Simulation summary

Compound	Symmetry	Case	Method	Remark	Result
LiCu<sub>2</sub>BiS<sub>4</sub>	I-42m, #121	-	r2SCAN+SOC	-	density of states within about 0.2 eV of the Fermi level 0.418 states/eV per atom
Ca<sub>3</sub>MgAg<sub>2</sub>	P4/mmm, #123	-	DFT-r2SCAN	-	density of states within about 0.2 eV of the Fermi level 0.777 states/eV per atom; Drude plasma energy (mean over directions) 5.557 eV; Drude plasma energy (in the basal plane) 5.657 eV; Drude plasma energy (along c) 5.350 eV; resistivity times mean free path, ρλ (mean over directions) 11.42 10⁻¹⁶ Ω m²; resistivity times mean free path, ρλ (in the basal plane) 11.09 10⁻¹⁶ Ω m²
Hf4CN	Cmmm	-	mBEEF	-	density of states within about 0.2 eV of the Fermi level 0.456 states/eV per atom
NbAu<sub>5</sub>	Cmmm, #65	-	DFT-PBEsol	doubtful: the average over energy may be far from the value at the Fermi level itself, and can even change the other way	density of states within about 0.2 eV of the Fermi level 0.868 states/eV per atom
MoRuHg	I4mm, #107	-	HSE12s	-	density of states within about 0.2 eV of the Fermi level 0.579 states/eV per atom; mean Fermi velocity 4.747 10⁵ m/s; shear modulus (Hill average) 81.80 GPa; Young's modulus (Hill average) 210.4 GPa; elastic constant C11 312.4 GPa; elastic constant C12 79.59 GPa
HgCu4	I4/m	+2% uniaxial strain along [110]	PBEsol+D3	-	density of states within about 0.2 eV of the Fermi level 0.287 states/eV per atom
MoSbBi	I4/mmm, #139	at 1 GPa	HSE06+D3(BJ)	-	density of states within about 0.2 eV of the Fermi level 0.424 states/eV per atom
TiCo2Si	Fm-3m	-	DFT-PBEsol	-	density of states within about 0.2 eV of the Fermi level 0.454 states/eV per atom; mean Fermi velocity 2.445 10⁵ m/s; spin polarisation near the Fermi level 18.16 %; largest spin moment on one atom 0.989 μB
LuInOS	Cmme	-	TASK	-	density of states within about 0.2 eV of the Fermi level 0.196 states/eV per atom
CaCu<sub>4</sub>In	F-43m, #216	+1.5% uniaxial strain along [001]	HSE03	-	density of states within about 0.2 eV of the Fermi level 0.413 states/eV per atom; energy relative to the unstrained cell 0.961 meV/atom; uniaxial stress, positive in tension 1.249 GPa
LaRhGa	C2/m	-	DFT-HSE06	-	density of states within about 0.2 eV of the Fermi level 0.497 states/eV per atom
TiNiSi<sub>2</sub>	P4/nmm, #129	-	OFR2	-	density of states within about 0.2 eV of the Fermi level 0.719 states/eV per atom
TiGaB	P-6m2	+1% biaxial strain in the (0001) plane, other dimensions held	DFT-r2SCAN	-	density of states within about 0.2 eV of the Fermi level 0.154 states/eV per atom; mean Fermi velocity 3.163 10⁵ m/s; energy relative to the unstrained cell 3.667 meV/atom; mean in-plane stress, positive in tension 4.675 GPa
WGe<sub>2</sub>	I4/mmm, #139	+0.75% uniaxial strain along [100]	WC	-	density of states within about 0.2 eV of the Fermi level 0.279 states/eV per atom; mean Fermi velocity 4.444 10⁵ m/s
monoclinic Hg2Pb2AsP2Sb	C2	fixed Cd2Pb2AsP2Sb cell	DFT (LDA)	-	density of states within about 0.2 eV of the Fermi level 0.144 states/eV per atom
VReS3Se	P3m1, no. 156	-	HSE06+D3(BJ)	-	density of states within about 0.2 eV of the Fermi level 0.507 states/eV per atom
TaNb<sub>2</sub>W<sub>2</sub>Ti	Cmmm, #65	-	GAM	-	density of states within about 0.2 eV of the Fermi level 1.191 states/eV per atom
CaAg<sub>5</sub>	F-43m, #216	-	vdW-DF-cx	-	density of states within about 0.2 eV of the Fermi level 0.433 states/eV per atom
Hf<sub>3</sub>CB<sub>2</sub>	I4/mmm, #139	-	BEEF-vdW	-	density of states within about 0.2 eV of the Fermi level 0.425 states/eV per atom
PtAg<sub>3</sub>	Pm-3m, #221	+2% uniaxial strain along [001]	DFT-HSE06	-	density of states within about 0.2 eV of the Fermi level 0.250 states/eV per atom; mean Fermi velocity 11.13 10⁵ m/s; energy relative to the unstrained cell 1.078 meV/atom; uniaxial stress, positive in tension 1.315 GPa
Zr<sub>2</sub>Cd	P6<sub>3</sub>/mmc, #194	on the lattice of Zr2In	DFT-HSE06	-	density of states within about 0.2 eV of the Fermi level 1.122 states/eV per atom
L12 TiRh<sub>3</sub>	-	-	DFT-r2SCAN	-	density of states within about 0.2 eV of the Fermi level 0.867 states/eV per atom; mean Fermi velocity 4.248 10⁵ m/s
Co<sub>2</sub>Zn<sub>2</sub>Si	P-3m1, #164	on the lattice of Co2Al2Si	DFT-PBEsol	-	density of states within about 0.2 eV of the Fermi level 0.562 states/eV per atom; Drude plasma energy (mean over directions) 4.485 eV; Drude plasma energy (in the basal plane) 5.068 eV; Drude plasma energy (along c) 2.996 eV; resistivity times mean free path, ρλ (mean over directions) 13.15 10⁻¹⁶ Ω m²; resistivity times mean free path, ρλ (in the basal plane) 10.42 10⁻¹⁶ Ω m²
GdSnAl3	I4mm	on the lattice of GdGaAl3	DFT-HSE06	-	density of states within about 0.2 eV of the Fermi level 0.327 states/eV per atom; spin polarisation near the Fermi level 14.52 %; largest spin moment on one atom 7.168 μB